Computed values

Si-doped monoclinic Hf₀.₅Zr₀.₅O₂ (P21/c) with 6.25% of cation sites substituted, lattice-matched to the polar phase's (001) plane under -1% biaxial strain, own minimum-energy orientation, cation disorder from a single Hf₁₅Zr₁₅Si₂O₆₄ SQS | r2SCAN+rVV10 (remark: the monoclinic phase is strongly distorted) | effective coordination number of Si 4.4 | mean bond length of Si 1.717 Å | effective coordination number of Hf 6.5 | mean bond length of Hf 2.115 Å | effective coordination number of Zr 6.4 | mean bond length of Zr 2.128 Å
Si-doped polar orthorhombic (Pca2_1) ZrO₂ with Si on 6.25% of cation sites, the dopants filling adjacent cation planes normal to the polar phase's c axis in turn, relaxed lattice, Zr₃₀Si₂O₆₄ simulation cell | r2SCAN+rVV10 | effective coordination number of Si 4.7 | mean bond length of Si 1.736 Å | effective coordination number of Zr 6.4 | mean bond length of Zr 2.132 Å | effective coordination number of O 3.0 | mean bond length of O 2.082 Å
tetragonal (P42/nmc) HfO2 with Si on 6.25% of the cation sites, clamped to the polar phase's (111) plane at -3% biaxial strain, in its own lowest orientation, one quasi-random Hf30Si2O64 cell | r2SCAN+rVV10 (remark: the tetragonal cell is distorted, and is tetragonal only on average) | effective coordination number of Si 4.0 | mean bond length of Si 1.667 Å | effective coordination number of Hf 6.5 | mean bond length of Hf 2.117 Å | effective coordination number of O 3.0 | mean bond length of O 2.061 Å
periodic stack of TiO₂ and SiO₂ (100) layers sharing one rutile lattice, 1 and 1 cation planes in turn, stress-free, space group Cmmm | r2SCAN+rVV10 (remark: not checked against measurements) | effective coordination number of Si 6 | largest displacement of Si from its ideal site 0.00 Å | largest displacement of O from its ideal site 0.10 Å